Ti12Sn3Pb in Imm2 / DFT (r2SCAN) / electronic density of states near the Fermi level (within about 0.4 eV): 1.053 states/eV per atom / excess enthalpy over a mechanical mixture of Cmcm Ti₃Sn and Cmcm Ti₃Pb: 0.404 meV atom⁻¹
SrAg6Zn6 in C2/m, neutral Zn vacancy (site 1 of 3), 26-atom cell / DFT (r2SCAN) / electronic density of states near the Fermi level (within about 0.4 eV): 0.327 states/eV per atom
tetragonal LaAgCuGe₂ (100) in No. 119, d_slab = 8.5 Å / r²SCAN+D3(BJ)-ATM+SOC / vacuum work function: 3.58 eV
triclinic In₂Ga₂Al₃Sb₇ in No. 1, neutral Ga-on-In antisite (GaIn) (site 1 of 2), 28 atoms/cell / DFT (PBEsol) / theoretical largest energy gap near the Fermi level: 0.357 eV / theoretical energy gap between occupied and unoccupied states: 0.357 eV